TM predicts that a neutral La vacancy defect (Vac_La) in MoLa3O6 in R-3, rhombohedral (vs. pure elements, 40 atoms/cell) (remark: not the ground state; doubtful: it includes the strain energy of another functional's geometry) has a formation enthalpy of 4.55 eV.

TM predicts that Pb replacing Ir (Pb_Ir) in A15 IrCr3 (sublattice concentration 1/8) (remark: doubtful: it includes the strain energy of another functional's geometry) has an energy of substitution of 2.60 eV.